We ran DFT (PBE) on a neutral Ti vacancy (V_Ti) in a sheet of TiZr2Se6 (36-atom host supercell, chemical potentials taken from the elemental phases) (remark: doubtful) and found that its formation energy E_f is 6.11 eV.
We ran DFT (PBEsol) on Cl substituting for O (site 2 of 2) in SrCaAu4O8 (I-4) (6.25% Cl) and found that its lattice constant a is 6.139 Å, its lattice constant c is 10.29 Å, its average distance from the dopant site to its 2 nearest neighbors is 2.324 Å and its relative variation of the volume per atom is 3.974 %.
When O replacing N (O_N) in orthorhombic KCNS (on 1 of 8 sublattice sites) is calculated with r2SCAN meta-GGA, the substitution energy is -0.65 eV.
When a (110)-oriented surface of rutile-type rhodium dioxide (film thickness 12.7 Å) is calculated with r2SCAN meta-GGA, the N(E) within ~0.2 eV of E_F is 0.698 states/eV per atom.
When TaY3O7 (#63) is calculated with revPBE (remark: doubtful: it includes the strain energy of another functional's geometry), the E_f is -3.24 eV/atom.
We ran mBJ on hafnium germanate (HfGeO4) (#7) and found that its electron effective mass m* is 0.66 m_e.
We ran DFT (PBE) on C replacing N (C_N) (site 2 of 3) in B2NP (#8) (on 1 of 6 sublattice sites) and found that its lattice constant a is 15.04 Å, its b-axis lattice constant is 2.850 Å, its lattice constant c is 5.139 Å, its average distance from the dopant site to its 4 nearest neighbors is 1.659 Å and its relative variation of the volume per atom is -0.124 %.
We ran r2SCAN meta-GGA on Cr2SbBr2I (Pmm2) and found that its total magnetic moment per atom is 1.10 μB per atom.
When a (100)-oriented surface of GeC3 (#44) (film thickness 5.7 Å) is calculated with DFT (PBE), the E_vac − E_F is 4.99 eV.
We ran DFT (PBEsol) on a neutral Ga-on-P antisite defect (Ga_P) (site 2 of 3) in GaIn4P3As2 (#8) (supercell size: 30 atoms) and found that its average outward movement of the atoms coordinating the defect site is 0.048 Å and its maximum change in position of a host atom is 0.095 Å.
We ran DFT (PBEsol) on Cd2SSe (#166) and found that its N(E) within ~0.4 eV of E_F is 0.128 states/eV per atom.
When Fe3Ag (Pm-3m) is calculated with r2SCAN meta-GGA, the N(E) within ~0.4 eV of E_F is 0.824 states/eV per atom, the degree of spin polarisation around E_F is -68.23 % and the maximum spin magnetic moment on a single atom is 2.856 Bohr magnetons.